Simulation summary

formula, system, theory, remark, result
"chlorinated α-Al2O3(0001), with 5.1 terminal Cl and 5.1 bridging OH per nm²", "band of the antisymmetric Al-O stretch of OH bonded to three Al (mixed with the skeletal bend at OH bonded to three Al; motion of the slab's own bonds; 7 modes per cell), cell area 1.4 nm²", r²SCAN+rVV10, such values missed their lab check in r2SCAN+rVV10, intensity-weighted mean harmonic frequency 646 cm⁻¹; vibrational wavenumber in the harmonic approximation with hydrogen exchanged for deuterium 632 cm⁻¹
isolated Mo adatom on a freestanding 2H-phase MoS2 monolayer biaxially stretched by 2%, -, r²SCAN+rVV10, the same atoms are lower as another defect; such values missed their lab check, (+1/0) defect level above the top of the valence band 0.82 eV; donor ionization energy (+1/0) 0.47 eV; position of the +1/0 defect transition level relative to E_vac -5.19 eV; acceptor ionization energy (0/-1) 1.31 eV; (0/-1) defect level below the bottom of the conduction band -0.02 eV; position of the 0/-1 defect transition level relative to E_vac -4.70 eV
BPSG with an atomic ratio B:P:Si = 3:2:14 (modeled as Si28B6P4O75), "reaction P=O + HF → P(F)-OH of one molecule with one P=O bond, at one 1.45 Å bond picked as typical, with the attacked P bonded to O at 1.45, O at 1.57, O at 1.57 and O at 1.58 Å, and the double bond's O to P at 1.45 Å, the 2nd of 2 such", r²SCAN+rVV10, the glass is a bond-switching model, "theoretical Eg (Γ point, unreacted cell without the molecule) 5.77 eV; theoretical zone-centre energy gap of the cell before the neighbouring molecule reacts 5.94 eV; theoretical HOMO–LUMO gap of the transition-state cell at Γ 5.72 eV; theoretical Eg(Γ) of the product cell 5.82 eV"
gas-phase ion-pair formation e⁻ + AlMe2(SiCl3) → AlMe2⁺ + SiCl3⁻ + e⁻, -, CCSD(T)//ωB97X-D3(BJ), not checked against measurements, reaction threshold energy from thermochemistry at 0 K 6.50 eV